Simulation summary

## triuranium silicide (U3Si) in I4/mcm, (101) slab, 4.8 Å thin film
DFT (r2SCAN) results
work function: 3.59 eV

## ZrTiSi in I4/mmm, (001) surface, 22.0 Å film
hybrid DFT (HSE06) results
work function: 3.30 eV

## VMoAs4 in Cm, (010) slab, 4.9 Å thin film
hybrid DFT (HSE06) results
work function: 4.45 eV

## Mn2AlSi in I4/mmm, (100) slab, 3.7 Å thin film
DFT (PBEsol) results
work function: 4.54 eV

## RhAuIn4 in P4/mmm, (101) slab, 7.4 Å thin film
DFT (PBEsol) results
work function: 4.14 eV

## HfTiSi in P4/nmm, (001) surface, 14.5 Å film
r2SCAN+SOC results
work function: 3.35 eV

## BaPtZn in P63/mmc, (11-20) slab, 4.4 Å thin film
hybrid DFT (HSE06) results
remark: doubtful
work function: 2.40 eV

## NaCl-type uranium antimonide, (001) slab, 9.1 Å thin film
TM results
work function: 3.76 eV

## ScZr2Zn6, thin film exposing the (10-10) face, ~13 Å thick ({11-20} of the parent hexagonal lattice)
hybrid DFT (HSE06) results
work function: 4.44 eV

## Sr2Ca2In2N in I41/amd, (110) slab, 9.1 Å thin film
vdW-DF2 results
work function: 2.93 eV

## Zr2N in I41/amd, (110) slab, 7.9 Å thin film
vdW-DF results
work function: 2.74 eV

## PtAu4Ag4 in I4/mmm, (110) slab, 12.1 Å thin film
r2SCAN+D3(BJ)-ATM results
work function: 4.73 eV